Calculated properties

[r2SCAN, from the Fermi surface] Ba4Pb3BiO12 in P2/m: mean plasma energy ħω_p = 2.46 eV